DFT results

| Compound | Space group | System | Functional | Remark | Result |
|---|---|---|---|---|---|
| one F atom replacing one O atom in amorphous In-Ga-Zn oxide (In:Ga:Zn atomic ratio 5:1:3) | - | fourfold-coordinated O site, originally 1.92 Å from Ga, 2.14 Å from Zn, 2.26 and 2.28 Å from two In, Fermi level at the bottom of the conduction band, ½F2 and ½O2 as references | HSE | a learned potential made the glass; not checked against measurements; one site in one model | formation energy (charge +1) -1.05 eV |
| hexagonal GaN | - | Fe_Ga–Sc_Ga complex, charge +1, spin 2, about C1 symmetry, nucleus: Ga with 4 N at 1.92 to 1.98 Å, 3.23 Å from the atom with the most spin | HSE | the isotropic part lacks core polarization | principal ⁶⁹Ga hyperfine value (smallest in size) 13.1 MHz; principal ⁶⁹Ga hyperfine value (middle in size) 13.5 MHz; principal ⁶⁹Ga hyperfine value (largest in size) 18.8 MHz |
| Ge vacancy near the interface between SiO2 and relaxed Si0.25Ge0.75(001) | - | 4.7 Å from interface 2 on the Si0.25Ge0.75 side, at a site with 3 Ge and 1 Si nearest neighbours | HISS | one site in one model; includes a wider rearrangement of the stack; not converged with the cell's size; a broken-symmetry spin state; the same calculation in HSE06 missed its lab check | transition level above valence band of Si0.25Ge0.75 (-1/-2) 0.80 eV |
| Ru | P63/mmc, no. 194 | defect pair of copper and off-center fluorine, each replacing one ruthenium atom,, supercell, N_sites = 96 | PBEsol on rescaled r²SCAN geometries | the same calculation in r2SCAN missed its lab check on indium's pairs in Cu and Ag; may include binding to the vacancy beside F | binding energy (of the most stable configuration found, positive if they attract) 0.501 eV |
| hydroxylated bixbyite Y2O3(111), with 3.1 bridging OH per nm² | - | reaction O-Y(MeCp)2* + H2O → O-Y(MeCp)(OH)* + MeCpH (co-reactant's ligand exchange; following O-H* + Y(MeCp)3 → O-Y(MeCp)2* + MeCpH; the grafted Y is bonded to one O and one OH of the surface), 1.94 nm² cell | transition-state theory on r²SCAN+rVV10 | this method missed its lab check on barriers; the barrier may be largely the molecule's release from another site; the products lie above the transition state | log10 of the rate constant of crossing the barrier in s⁻¹ (from the adsorbed state, 400 °C) 6.3 |
| gas-phase dissociative electron attachment e⁻ + SiF3(hmds) → SiF2(hmds)⁻ + F | - | hmds: bis(trimethylsilyl)amido | B2GP-PLYP-D3(BJ)//ωB97X-D3(BJ) | not checked against measurements | thermochemical threshold energy at 0 K 5.09 eV |
| cubic diamond (C) | - | Ge_C–Mg_C complex, charge +1, spin 1/2, about Cs symmetry, nucleus: C with 4 C at 1.48 to 1.57 Å, 1.48 Å from the atom with the most spin, mean of 2 alike | HSE | - | isotropic ¹³C hyperfine coupling a -13.1 MHz; axial ¹³C hyperfine coupling b (A∥ = a + 2b) 2.73 MHz; net spin on the atom (in its Voronoi cell) 0.009 electrons; net s spin on the atom (in its PAW sphere) -0.002 electrons; net p spin on the atom (in its PAW sphere) 0.003 electrons |
| amorphous indium-zinc oxide (1:5 In:Zn) | - | Zn atom (bonded to 4 O at 1.95 to 2.02 Å), non-defective cell, melt-quench realization 3 | r²SCAN | such values missed their lab check; a learned potential made the glass | quadrupole coupling C_Q of ⁶⁷Zn 12.3 MHz; field-gradient asymmetry η 0.36 |